Compound, Symmetry, System, Theory, Remark, Result
ScAl, "Pm-3m, no. 221", -, PBEsol + defect scattering theory, not checked against measurements; this defect holds the excess only above a site fraction of about 1e-03 at 400 °C; may not be converged with the cell's size, "ρ0 per at.% excess Al (dilute limit, Al_Sc antisites) 7.58 μΩ-cm"
a-InGaZnO (In:Ga:Zn = 10:1:1), -, "O atom (bonded to 2 In and 1 Ga at 1.88 to 2.40 Å), sample 4, generated by quenching, no defect introduced", HSE06 on r2SCAN geometries, such values missed their lab check; a learned potential made the glass, ¹⁷O quadrupole coupling C_Q (eQV_zz/h) 3.88 MHz
unsupported 6-cation-layer HfO2 (010) slab cleaved from the antipolar Pbca phase, -, "H2O adsorbed on both surfaces at 2 per 50 Å² each, indexed to lattice parameters 10.0, 5.2 and 5.0 Å", PBEsol on r2SCAN+rVV10 geometries, not checked against measurements; sensitive to the arrangement of H, magnitude of the vacuum potential step across the slab 0.01 eV
the gas-phase reaction Y(OiPr)3 + NH3 → Y(NH2)(OiPr)2 + iPrOH, -, -, transition-state theory on PBE0-D3(BJ), not checked against measurements; the saddle lies below the separated products; the reactants first form a complex; the barrier from the reactants' complex may be much higher, log10 of the pseudo-first-order rate coefficient (s⁻¹) at 200 °C under 100 Pa of the co-reactant -0.7; log10 of the pseudo-first-order rate coefficient (s⁻¹) at 300 °C under 100 Pa of the co-reactant 0.9; log10 of the pseudo-first-order rate coefficient (s⁻¹) at 400 °C under 100 Pa of the co-reactant 2.0
Mo(N(CH3)2)4/purge/B2H6/purge sequence for thermal ALD of Mo on Mo(321), -, "doses: 10 Pa for 2 s then 100 Pa for 10 s, with 5 s purges", a mean-field microkinetic model on r2SCAN+rVV10//rev-vdW-DF2 (worse than guessing on published processes), "this model missed its lab check; every site acts as a step edge in the model; the model has no sink for the precursor's carbon, so any that stays limits growth; saturation is unsure, as dense layers rebuild the surface; no growth of Mo, with solid B favoured; that may be false, as this functional puts deposition too far uphill", net Mo loading per cycle at T = 200 °C 0.00 atoms/nm²; net Mo loading per cycle at T = 300 °C 0.00 atoms/nm²; net Mo loading per cycle at T = 400 °C 0.00 atoms/nm²
Σ7 (321)[-111] symmetric tilt grain boundary in bcc W, -, -, RPBE, not checked against measurements, W_sep (work of separation) 4.42 J/m²
CH3* on N/Ti-terminated TiN(100), -, -, detailed balance with unit sticking on optB88-vdW//rev-vdW-DF2, the same calculation in rev-vdW-DF2 missed its lab check on binding energies, lg(k_des/s⁻¹) at T = 200 °C -3.5; lg(k_des/s⁻¹) at T = 300 °C -0.3; lg(k_des/s⁻¹) at T = 400 °C 2.0
"e + TeO2Cl → O + TeOCl+ + 2e (dissociative ionization, gas phase)", -, -, PBE0-D3(BJ)//ωB97X-D3(BJ), not checked against measurements, thermochemical threshold at 0 K 11.55 eV
gas-phase dissociative electron attachment e⁻ + Si(NH2)(NMe2)2 → Si(NH2)(NMe2) + NMe2⁻, -, -, B2GP-PLYP-D3(BJ)//ωB97X-D3(BJ), not checked against measurements, thermochemical threshold at 0 K 1.41 eV
4H-SiC, -, "B_Si–Va_Si pair, hh configuration (hexagonal Si site + hexagonal Si site), total magnetic moment 1 μB for q = 0 and 0 μB for q = -1", hybrid DFT (HSE06), "the same atoms are lower as another defect; may be a broken-symmetry spin state; the spin is unsure; such barriers missed their lab check, and real ones can be far lower", electron capture barrier from Marcus theory (initial charge state 0) 1.12 eV; Marcus barrier for hole capture in charge state -1 0.11 eV
otherwise hydrogen-covered silicon (110) face, -, "band of the Si-H stretch of SiH bonded to three Si (2 modes per cell) at the reacting site after the step Si2H6(g) → SiH3* + SiH3* (at two bonded surface atoms (bare Ge and bare Ge)), in-plane cell area of 1.3 nm²", DFT-PBEsol, not checked against measurements; the product may have lower forms, "integrated IR absorption intensity per cell, polarised along the surface normal 12 km/mol"
t-Hf0.5Zr0.5O2:Y (P42/nmc) with 6.25% Y on the cation sublattice and 1.56% charge-compensating V_O on the O sublattice, -, "coherent with the (001) plane of the polar phase at +2% biaxial strain, in its own most stable orientation, one SQS supercell (Hf15Zr15Y2O63)", r2SCAN+rVV10, "the tetragonal cell is distorted, and is tetragonal only on average", mean Bader charge on Y atoms 2.25 e; mean Bader charge on Hf atoms 2.71 e; mean Bader charge on Zr atoms 2.68 e; mean Bader charge on O atoms -1.35 e
Y-doped wurtzite GaN with Y on 33.3% of cation sites, -, "(0001) film, equibiaxial strain +3%, one SQS realization (Ga32Y16N48), single polarization domain", DFT (LDA), not checked against measurements, elastic stiffness C11 219 GPa; elastic stiffness C12 112 GPa; elastic stiffness C13 107 GPa; elastic stiffness C33 197 GPa; elastic stiffness C44 76 GPa
oxygen vacancy with 2 incorporated fluorine atoms near the interface of amorphous Al2O3 on amorphous InGaZnO4, -, "a-InGaZnO4 side of interface 1, d = 0.2 Å", HISS, one site in one model; a lower structure may be missing; not checked against measurements, "E_bind(2 F) referenced to free atoms, positive for binding, q = +2 for both initial and final states 6.35 eV; total detachment energy of 2 F to free atoms, Fermi level at the valence band edge of amorphous InGaZnO4 6.35 eV; energy required to remove 2 F as free atoms, with EF at the mid-gap of amorphous InGaZnO4 6.35 eV"
"e + MoF2Cl2 → F + MoFCl2+ + 2e (dissociative ionization, gas phase)", -, -, B2GP-PLYP-D3(BJ)//ωB97X-D3(BJ), not checked against measurements, thermochemical threshold at 0 K 13.62 eV
AlN(10-10) (clean surface), -, "etch step *NH + HCl(g) → Cl (on 1 Al) + *NH-H (HCl splitting its H-Cl bond; once the site has reacted with 1 HCl), simulation cell of 0.93 nm²", r2SCAN+rVV10, -, length of the newly formed N–H bond in the product 1.03 Å